## dicobalt hexacarbonyl tert-butylacetylene adsorbed on bare W(110), coverage 0.67 per nm², intact
vdW-DF2 results
remark: partly dissociated, with a bond stretched by over 18%
minimum Co-W distance between adsorbate Co and surface W: 2.59 Å